Q: What does r2SCAN give for Pr2Ni7 (space group R-3m)?
A: The average Bader volume per Pr atom is 18.4 Å³ and the average Bader volume per Ni atom is 13.5 Å³.

Task: estimate the r2SCAN result for ordered Mg₂.₅Zn₀.₅In₄ (space group No. 82).
Answer: average Bader volume per Mg atom 8.6 Å³, average Bader volume per Zn atom 18.9 Å³ and average Bader volume per In atom 34.2 Å³

Q: What does r2SCAN give for Al₅CuSe₈ (space group No. 111)?
A: The average Bader volume per Cu atom is 15.4 Å³, the average Bader volume per Al atom is 6.5 Å³ and the average Bader volume per Se atom is 35.7 Å³.

Q: What does r2SCAN give for La2Ag2O2TeSe (space group P4mm)?
A: The average Bader volume per Ag atom is 19.7 Å³, the average Bader volume per La atom is 20.1 Å³, the average Bader volume per O atom is 13.6 Å³, the average Bader volume per Te atom is 34.9 Å³ and the average Bader volume per Se atom is 28.2 Å³.